Calculated properties

MACE-MPA-0 (machine-learned potential) gives scandium orthoniobate (ScNbO4) (C2/m) (ε_biax = +1.6% in the (001) plane) a V/N of 15 Å³ per atom.
GGA-PBEsol predicts that Na3VS2Se2 (Fmm2) has a CBM effective mass of 0.86 m_0.
LDA predicts that Cs2PbCl4Br2 (I4/mmm) has a single-crystal elastic constant C33 of 26.22 GPa, a single-crystal elastic constant C44 of 13.44 GPa, a ν (Hill average) of 0.292, a polycrystalline longitudinal elastic wave velocity v_l of 2.597 km/s, a shear sound speed (polycrystalline) of 1.407 km/s and a Debye temperature (elastic) of 150.5 K.
SG4 predicts that rubidium hexachlorohafnate (Rb2HfCl6) (R-3) has a formation energy from the elements of -2.0 eV atom⁻¹.
r²SCAN gives Sn2Sb2Te3Se2 (Cm) a highest Γ-point phonon frequency of the simulation cell of 161.8 cm^-1.
r²SCAN predicts that diamond (carbon) (+1.2% strain applied along the [111] axis) has a calculated band gap of 4.3 eV. In the lab, unstrained C (diamond, Fd-3m) shows a band gap of 5.4 eV (0 K).
vdW-DF2 predicts that Ba2SnGeO6 (P21) has a V/N of 19 Å³ per atom.
HSE gives NbCo3Al2 (P4/mmm) (under an applied pressure of 10 GPa) (remark: without LO-TO splitting) a highest Γ-point phonon frequency of 425 cm^-1.
PET-OMAD-S (machine-learned potential) predicts that Cs2BaMg2S4 (C2/m) has a formation energy from the elements of -1.5 eV atom⁻¹.
LDA predicts that Ti5Al2 (C2/m) has a V/N of 16 Å³ per atom.
HSE gives MgSiSb2 (I-42d) a highest Γ-point phonon frequency of the simulation cell of 348.1 cm^-1.
evGW@r2SCAN gives BaPtSeO6 (P312) (on the lattice of BaPtTeO6) a calculated band gap of 4.2 eV.
LDA+SOC gives TlHSe (Pm) (remark: doubtful: it includes the strain energy of another functional's geometry) a formation energy from the elements of -0.1 eV atom⁻¹.
r²SCAN predicts that Ga2BP3 (P3m1) (-1.2% strain applied along the [0001] axis) has a V/N of 17 Å³ per atom.
HSE03 gives Pb2ZrNbO6 (R3m) (remark: doubtful: a missing or small moment may come from starting with too little spin, or none) a calculated band gap of 0.0 eV.
AM05 gives Mg3Au2Ag3 (P-62m) a V/N of 18 Å³ per atom.